Computed values

Compound & Symmetry & Case & Theory & Density of states within about 0.2 eV of the Fermi level [states/eV per atom] \\
\hline
Ca$_{2}$Ir$_{2}$In(100) surface & P4/mbm & 6.9 Å thin film & HSE12s & 0.464 \\